Simulation summary

| Compound | Symmetry | Case | Functional | Remark | Result |
|---|---|---|---|---|---|
| ceria | Fm-3m | C1 fluorite lattice, fully relaxed shear along [100] on the (001) plane | r²SCAN | past the first instability in r2SCAN | strain normal to the plane (at 28% shear strain) 3.2 %; strain normal to the plane (at 31.5% shear strain) 4.2 %; strain normal to the plane (at 35% shear strain) 5.2 %; strain normal to the plane (at 38.5% shear strain) 6.4 %; strain normal to the plane (at 42% shear strain) 7.7 %; strain normal to the plane (at 45.5% shear strain) 9.0 % |
| 3C-SiC | F-43m | Na on C's site, charge +2, 1 unpaired electron, Na relaxed off the site, no free-carrier scattering | r²SCAN + T-matrix and Boltzmann transport | this method missed its lab check on dopants that give free carriers; the defect's scattering is probably a little low; leaves out scattering by the defect's spin or reorientation; rough, as it's largely extrapolated to long waves; rough, as an atom is too loosely held to be harmonic | lattice thermal conductivity at 300 K (1e21 defects/cm³) 50.7 W/(m K) |
| the aqueous reaction H3PO4 + Sn(OH)3(OSiF3) → SiF3(OP(O)(OH)2) + Sn(OH)4 | - | undissociated molecules at 1 mol/L in pure water, no explicit solvent | LC-ωPBE-D3(BJ)/SMD//B3LYP-D4 | checked against only a few measurements | Gibbs energy of reaction at 25 °C 26.6 kJ/mol |
| ferroelectric orthorhombic hafnium oxide | - | defect pair of a N dopant on an O site and interstitial H, charge -1, spin 1/2, on the O site with 3 Hf at a mean 2.10 Å, about C1 symmetry, nucleus: N with 1 H at 1.02 Å and 3 Hf at 2.09 to 2.24 Å, part of the defect, 3.46 Å from the atom with the most spin | HSE06 | this charge is never the stable one; the electron may be partly the host's own | isotropic ¹⁴N hyperfine coupling a -0.13 MHz; axial ¹⁴N hyperfine coupling b (A∥ = a + 2b) 0.13 MHz; quadrupole coupling eQVzz/h of ¹⁴N 2.50 MHz; field-gradient asymmetry η 0.33; net spin on the atom (in its Voronoi cell) 0.001 electrons |
| Pt on Ti's site in amorphous TiB2 | - | mean over sites | PBEsol on r²SCAN geometries | not checked against measurements; a learned potential made the glass; sites were chosen for an easy hop of the host's atom | barrier to hop into a neighbouring Ti vacancy 1.10 eV |
| Ru solute at the Σ9(114)[1-10] STGB in fcc Cu | - | solute coverage of one atom per 1.08 nm² | r²SCAN | only its sign was checked against measurements | Rice-Wang change in the work of separation per solute atom (negative if embrittling) (solute at its most stable site on either fracture surface) 0.37 eV; change in the work of separation per area (solute at its most stable site on either fracture surface) 0.05 J/m² |
| reaction AlH3(N(CH3)3)* → AlH2(N(CH3)3)* + H* on Al-terminated Al3Ta(110) precovered with 5.7 I per nm² | - | in-plane cell area 1.4 nm² | harmonic transition-state theory on optB88-vdW//rev-vdW-DF2 | the same calculation in rev-vdW-DF2 missed its lab check on clean surfaces' barriers; the layer rearranges into a higher form than its reference, and a lower one may exist; an adsorbed state may be short-lived; may be too fast, as any rise to the separated fragments isn't counted | log10 of the forward rate constant in s⁻¹ (200 °C) 9.7; log10 of the forward rate constant in s⁻¹ (300 °C) 10.3; log10 of the forward rate constant in s⁻¹ (400 °C) 10.7 |
| hydroxylated α-Al2O3(0001), with 15.3 bridging OH per nm² | - | loss peak (mostly the O-H stretch of OH bonded to two Al; the lower in wavenumber of 2 such) in the infrared difference spectrum (after less before, reacting groups only, field normal to the surface, 20 cm-1 line width) of the step O-H* + (O)2HfCl2* → (O)3HfCl* + HCl (earlier: HfCl4 binds at O-H and loses Cl as HCl, then the grafted group loses Cl as HCl to another O-H), 1.4 nm² cell | r²SCAN+rVV10 | such values missed their lab check in r2SCAN+rVV10; the product may have lower forms | harmonic wavenumber 3778 cm-1 |
| SiH<sub>2</sub>I<sub>2</sub>* on TaSi<sub>2</sub>(10-12) (Si-terminated) with 6.5 I per nm² pre-adsorbed | - | in-plane cell area 1.53 nm² | optB88-vdW//rev-vdW-DF2 | the same calculation in rev-vdW-DF2 missed its lab check on clean surfaces; the surface itself rearranges; an adsorbed state may be short-lived; it may split as it lands; the search may have missed a lower arrangement of the layer | adsorption energy (negative if bound) -0.59 eV |
| cubic diamond (carbon) | - | F at a substitutional site, defect charge -1, point group C3v | r²SCAN | - | bond length F-C (at the defect) 1.327 Å; net spin moment 2 μB |
| titanium disilicide | Cmcm | interstitial vanadium | PBEsol on r²SCAN geometries | not checked against measurements | solution energy (against bulk V) 2.86 eV |
| α-cristobalite SiO2(101) with 4.9 single silanols per nm² | - | gain peak (mostly the umbrella of CH3 bonded to C; the lower in wavenumber of 2 such) in the infrared difference spectrum (after less before, reacting groups only, field normal to the surface, 20 cm-1 line width) of the step O-HfCl3* + tBuOH → O-HfCl2(OtBu)* + HCl (earlier: HfCl4 binds at O-H and loses Cl as HCl), 1.6 nm² cell | r²SCAN+rVV10 | not checked against measurements; the product may have lower forms | infrared intensity gained (per cell, as that of one line of the same height) 11 km/mol |